Calculated properties

ωB97M-V//r²SCAN+rVV10 gives the reaction O-H* + MoOCl4 → O-MoOCl3* + HCl on amorphous SiO2 surface with an OH density of 4.1 nm⁻² (cell footprint 1.45 nm²) (remark: not checked against measurements; one patch of a glass that a learned potential made; the slab has a lower form) an E(adsorbed products) − E(separated reactants) of -0.42 eV, a ΔE_rxn (separated reactants → separated products) of -0.06 eV, a reaction energy including product desorption, relative to the separated reactants, with the surface annealed of -0.63 eV and a reaction energy for desorption of the gaseous product of 0.36 eV. RPBE//r²SCAN+rVV10 predicts that the reaction Mo(CO)6 → Mo(CO)5* + CO* on Mo(110), with half a layer of O in threefold hollows (2×1) (1.12 nm² cell) (remark: not checked against measurements) has an E(adsorbed products) − E(separated reactants) of 1.53 eV.